DFT results

Crystal & Space group & System & Theory & Density of states within about 0.4 eV of the Fermi energy [states/eV per atom] \\
\hline
Sn2Pt2S2SbSe5 & Cm & close pair & optB86b-vdW & 0.364 \\